Computed values

compound  case  method  mean Born effective charge of Zr [e]  mean Born effective charge of O [e]  mean Born effective charge of S [e]
S-substituted polar orthorhombic ZrO2 (Pca2_1) with S on 1.56% of the anion sites  variable-cell relaxation to zero stress, Zr32O63S supercell  r2SCAN+rVV10  5.38  -2.70  -1.95